Calculated properties

zinc-blende GaP (F-43m), Mg on Ga's site; r²SCAN; Bader charge of the Mg atom in charge state -1: 1.61 e